First-principles data

r²SCAN predicts that WFe₂B₄ (Immm) has a G-modulus of 199 GPa and a Young's modulus of 479 GPa.
r²SCAN gives Nb3GaSi (Pmc21) a G-modulus of 118 GPa and a Young's modulus of 293 GPa.
r²SCAN predicts that Fe3Ni13 (P4/mmm) has a G-modulus of 105 GPa and a Young's modulus of 271 GPa.
r²SCAN gives high-pressure clinoenstatite (magnesium metasilicate) (C2/c) a G-modulus of 84 GPa and a Young's modulus of 205 GPa. As measured, MgSiO3 (perovskite, Pnma) has a shear modulus of 175 GPa (298 K). As measured, MgSiO3 (phase not stated) has a Young's modulus of 90 GPa (ceramic).
r²SCAN+rVV10 predicts that monoclinic AlNbO4 (C2/m) has a G-modulus of 82 GPa and a Young's modulus of 216 GPa.
r²SCAN gives Gd₂Fe₁₇C₃ (R3̄m) a G-modulus of 82 GPa and a Young's modulus of 208 GPa.
r²SCAN+rVV10 predicts that Hg₂₄Zn₇ReSe₃₂ (I4̄2m) has a G-modulus of 15 GPa and a Young's modulus of 41 GPa.
r²SCAN+U gives Sc2Ti2O7 (C2/m) a G-modulus of 52 GPa and a Young's modulus of 138 GPa.